{"formula": "tetragonal CoRu3Ti3W", "sg": "P4mm, tetragonal", "xc": "PBEsol+DMFT", "max. long-lived d moment (PM state) [μB]": 0.890, "largest instantaneous d-shell moment m_inst [μB]": 1.610, "quasiparticle mass enhancement": 1.882}